r²SCAN ΔSCF on r²SCAN+rVV10 geometries gives a surface Ti atom (bonded to 6 O; 1.5 Å below the adsorbate-free surface's top heavy atom) beside intact adsorbed MoF6 on anatase TiO2(001) hydroxylated to 4.7 terminal OH groups/nm² (0.78 nm⁻² coverage) (remark: its lab check passed, but had no case like this; the real surface's full reconstruction is left out; its calibration, in a metal, may not carry over; at best metastable, as a reacted form is lower; less sure for a transition metal in a compound) a Ti 2p3/2 BE (vs. E_vac of the adsorbate-free surface, one-point calibration to experiment) of 463.47 eV.